{"compound": "wolframite-type GaTaO₄", "system": "Ir substitutional on Ta, 1-in-4 replacement", "method": "optB88-vdW", "net spin moment of the cell [μB]": 2, "largest spin moment on one atom [μB]": 1.039}
{"compound": "Ruddlesden–Popper Ba₃Sn₂O₇", "system": "Fe substitutional on Sn, 1-in-4 replacement", "method": "AM05", "net spin moment of the cell [μB]": 4, "largest spin moment on one atom [μB]": 3.113}